Relaxed structures from a DFT study of the aqueous cleavage of the Si-Si bond of SiH2F-SiH3 (a cluster model of silicon) by water (helped by NH3); 3 further explicit waters

They can include metastable forms and fragments. Learned potentials proposed many of the starting structures.

The reactants' complex (1 F, 16 H, 1 N, 4 O and 2 Si atoms, singlet), relaxed in B3LYP-D4 in a continuum of water:
24
pbc="F F F"
F -3.673 1.48 -0.281
Si -2.18 1.159 0.384
Si -0.677 1.495 -1.387
O 3.15 -0.568 -0.275
N -1.068 -2.547 -1.095
O 2.5 1.94 0.905
O 0.093 0.69 1.5
O 0.801 -1.772 0.695
H -2.344 -0.233 0.855
H -2.113 2.142 1.486
H 0.145 2.708 -1.136
H 0.23 0.334 -1.553
H -1.422 1.696 -2.66
H 2.351 -1.055 0.024
H 3.014 0.336 0.079
H -0.891 -2.109 -2.003
H -1.126 -3.555 -1.262
H -2 -2.243 -0.801
H 1.609 1.59 1.146
H 2.325 2.632 0.25
H -0.07 0.706 2.456
H 0.346 -0.251 1.289
H 0.101 -2.102 0.032
H 0.899 -2.474 1.355

The products' complex (1 F, 16 H, 1 N, 4 O and 2 Si atoms, singlet), relaxed in B3LYP-D4 in a continuum of water:
24
pbc="F F F"
F 0.049 2.59 -1.123
Si -1.09 2.22 0.006
Si 2.83 0.939 -0.268
O -0.43 -0.999 -1.837
N -0.22 -1.017 1.839
O -3.725 -0.549 -0.024
O -1.332 0.65 0.07
O 0.957 -2.661 -0.166
H -0.539 2.795 1.26
H -2.28 2.994 -0.436
H 4.019 0.141 0.126
H 3.248 2.34 -0.516
H 1.839 0.903 0.832
H 0.183 -0.497 -2.396
H -0.762 -0.338 -1.165
H -0.683 -0.302 1.189
H 0.303 -1.696 1.243
H -0.928 -1.512 2.389
H -3.707 -1.087 -0.829
H -2.843 -0.086 -0.011
H 2.245 0.363 -1.5
H 0.43 -0.547 2.476
H 1.91 -2.554 -0.308
H 0.525 -2.088 -0.851

An intermediate (1 F, 16 H, 1 N, 4 O and 2 Si atoms, singlet), relaxed in B3LYP-D4 in a continuum of water:
24
pbc="F F F"
F 1.328 -1.81 -1.502
Si 0.173 -0.413 -1.911
Si -1.511 -1.389 -0.578
O 2.002 -2.297 1.003
N 0.913 1.998 1.255
O -1.369 2.617 -0.237
O -0.857 1.03 -2.3
O 0.689 -0.478 2.545
H 0.299 -0.832 -3.336
H 1.179 0.496 -1.3
H -1.784 -0.555 0.63
H -2.803 -1.442 -1.328
H -1.245 -2.772 -0.086
H 1.755 -2.152 0.055
H 1.742 -3.21 1.195
H 1.107 2.722 1.954
H 0.814 1.065 1.732
H 1.695 1.954 0.593
H -1.24 2.02 -1.033
H -2.172 2.29 0.196
H -1.631 0.834 -2.85
H 0.032 2.236 0.731
H -0.244 -0.741 2.581
H 1.131 -1.173 1.991

An intermediate (1 F, 16 H, 1 N, 4 O and 2 Si atoms, singlet), relaxed in B3LYP-D4 in a continuum of water:
24
pbc="F F F"
F 1.174 2.173 -0.655
Si 1.716 0.535 -0.209
Si 0.493 -0.399 -1.992
O -1.427 2.901 -0.834
N 2.356 -1.319 0.391
O -1.482 -0.585 1.926
O -2.973 0.853 0.141
O -0.206 -2.732 0.788
H 3.141 0.898 -0.398
H 1.126 0.665 1.145
H -0.964 -0.397 -1.693
H 0.689 0.408 -3.229
H 0.888 -1.801 -2.3
H -0.473 2.684 -0.741
H -1.548 3.726 -0.339
H 1.555 -1.938 0.607
H 2.929 -1.255 1.238
H 2.928 -1.796 -0.312
H -0.756 0.004 2.181
H -2.017 -0.056 1.28
H -3.736 1.263 0.577
H -2.435 1.611 -0.199
H -0.273 -3.459 1.424
H -0.706 -1.984 1.202

An intermediate (1 F, 16 H, 1 N, 4 O and 2 Si atoms, singlet), relaxed in B3LYP-D4 in a continuum of water:
24
pbc="F F F"
F -0.747 -0.053 -2.395
Si 0.214 -1.364 -2.207
Si -1.435 -2.434 1.475
O 0.69 -1.478 -0.659
N -1.093 2 -0.262
O -0.207 0.953 2.202
O 1.567 2.509 -1.065
O 2.069 0.44 0.681
H -0.62 -2.506 -2.631
H 1.384 -1.129 -3.07
H -2.902 -2.54 1.09
H -1.608 -1.47 2.649
H -1.321 -3.715 2.286
H -0.174 2.297 -0.666
H -0.017 -1.843 0.058
H -1.495 1.271 -0.861
H -1.736 2.796 -0.207
H -0.909 1.612 0.694
H -0.624 0.084 2.349
H 0.671 0.744 1.809
H 1.789 2.229 -1.966
H 1.894 1.782 -0.483
H 2.936 0.139 0.993
H 1.674 -0.322 0.188
